perovskite SrTiO3 with 1 Y for Ti and 1 Ta for Ti in 4 formula units, lowest arrangement found, stress-free, space group P1, pseudocubic axes a ≤ b ≤ c
functional: LDA
remark: not checked against measurements; omits the quantum motion that keeps real SrTiO3 non-polar; includes local shifts around the defects
avg. Ti polar shift ∥ a: 0.033 Å
mean Ti polar displacement along the b axis: 0.117 Å
avg. Ti polar shift ∥ c: 0.129 Å

HfO2(-111) (monoclinic, chlorinated surface, 9.2 Cl/nm²), reaction Hf(tfac)2* + 2 Cl* → Hf vacancy + HfCl2(tfac)2(g) (tfac = trifluoroacetylacetonate) at a top Hf atom (originally bonded to 4 O and 3 Cl), in-plane supercell area: 1.31 nm2
functional: r²SCAN+rVV10
remark: not checked against measurements; includes the strain of a crowded layer; may include a rearrangement of the surface
ΔE_des of the etch product: 2.00 eV

Sc-substituted wurtzite GaN (41.7% cation-site substitution), (0001) monodomain film, in-plane biaxial strain +1%, a single quasi-random Ga28Sc20N48 configuration
functional: r²SCAN
remark: not checked against measurements
stiffness matrix element C11: 266 GPa
stiffness matrix element C12: 133 GPa
stiffness matrix element C13: 122 GPa
stiffness matrix element C33: 179 GPa
stiffness matrix element C44: 82 GPa

O-site N dopant in low-density a-InGaZnO4 (5.53 g/cc), oxygen site, nearest neighbors in the defect-free cell: Ga 1.83 Å, Zn 1.98 Å, In 2.16 Å, Zn 2.49 Å
functional: HISS
remark: a learned potential made the glass; not checked against measurements, and a related check on crystals missed; one site in one model
(+1/-1) thermodynamic transition level below the conduction band edge: 1.44 eV
(+1/-1) thermodynamic transition level above the valence band edge: 2.00 eV

gaseous SiMe2(nBu), name: butyldimethylsilicon
functional: binary-encounter-Bethe (BEB) theory on Hartree-Fock orbitals with an ωB97M-V threshold
remark: not checked against measurements
rate coefficient for ionization by electron impact (Maxwell–Boltzmann distribution, k_BT_e = 2 eV): 8.9e-16 m³/s
rate coefficient for ionization by electron impact (Maxwell–Boltzmann distribution, k_BT_e = 3 eV): 5.1e-15 m³/s
rate coefficient for ionization by electron impact (Maxwell–Boltzmann distribution, k_BT_e = 5 eV): 2.9e-14 m³/s
rate coefficient for ionization by electron impact (Maxwell–Boltzmann distribution, k_BT_e = 10 eV): 1.4e-13 m³/s

clean TiN(100), reaction Ru(dmbd)(CO)3 → Ru(CO)3* + dmbd* (Ru(dmbd)(CO)3 = tricarbonyl(2,3-dimethylbutadiene)ruthenium) at a full inhibitor layer of butanal (bound by butanal → C4H7O* + ½ H2; 5.6 per nm²), less one molecule per cell,, in-plane cell area 1.78 nm², pressure of the gas 10 Pa
functional: transition-state theory on rev-vdW-DF2//r²SCAN+rVV10
remark: not checked against measurements; from a constrained structure, not a true saddle; its electronic state is in doubt; the final products' energy is unknown; the inhibitors move aside, over an unknown barrier; with estimated vibrations
log₁₀ of the net reaction rate per surface site (s⁻¹) at 150 °C, side reactions ignored: -50.2
log₁₀ of the net reaction rate per surface site (s⁻¹) at 250 °C, side reactions ignored: -41.3
log₁₀ of the net reaction rate per surface site (s⁻¹) at 350 °C, side reactions ignored: -35.2

amorphous In-Ga-Zn-O (In:Ga:Zn = 1:1:4), In atom (with a share of the trapped electrons; neighbours O at 2.12, 2.16, 2.29 and 2.36 Å; nearest metal Zn at 2.80 Å; 4.91 Å from the defect) at an O vacancy holding one H (charge -1; as H on metal; the missing O was bonded to 4 Zn; nearest metals Zn at 1.9 Å, Zn at 2.1 Å, Zn at 2.1 Å, Zn at 2.8 Å and Zn at 3.0 Å)
functional: r²SCAN
remark: such values missed their lab check, which had only other elements; a learned potential made the glass; it may ionize in a larger cell; metals trap two of the electrons, and in HSE06 such forms are almost never as stable as charge +1
QCC C_Q for In-115: -257 MHz
asymmetry parameter of the nuclear quadrupole interaction: 0.19

methylated amorphous SiO2 (a model of SiOCH), with 2.8 Si-CH3 and 1.4 OH per nm², carrying the product of C-H* + RuO4 → C-(RuO4·H)*, reaction RuO2(OH)(μ-O)* + H2 → (RuO2(OH)(μ-O)·H2)* (with its H-H bond parted), in-plane cell area 1.45 nm², pressure of the gas 10 Pa
functional: transition-state theory on r²SCAN+rVV10
remark: not checked against measurements; a higher saddle may lie on the way; a spin crossing wasn't calculated; one patch of a glass that a learned potential made; the path was followed in a higher electronic state; the slab may have a lower form; with estimated vibrations
log10 of the prefactor of the reaction from the adsorbed state in s⁻¹ at 250 °C: 10.7
log10 of the forward rate constant from the adsorbed state (s⁻¹) at 250 °C: -1.5